Simulation summary

compound & space group & system & theory & remark & result \\
\hline
TlCoPaS3 & Cmcm & - & r2SCAN & without LO-TO splitting & top optical phonon 306 cm⁻¹ \\
SrIn2O4 & Pnma & electrons & HSE06 with spin–orbit coupling & - & Seebeck coefficient at 300 K (doping 1e+18 per cm³) -327 μV/K; Seebeck coefficient at 300 K (doping 1e+19 per cm³) -147 μV/K; Seebeck coefficient at 300 K (doping 1e+20 per cm³) -39 μV/K \\